According to ωB97X-D3(BJ), the gas-phase silylation TS for HfCl₄ + SiH₂Cl₂ → Hf(SiHCl₂)Cl₃ + HCl (reaction path with spin multiplicity 1) has an abs(ν_imag) of 380 1/cm, a r_Hf–Cl (extra reactant–reactant bond) of 2.72 angstrom, a MBO of the extra Hf–Cl bond between the two reactants of 0.37 and a sum of Hirshfeld charges on the atoms of the first reactant of -0.07 e.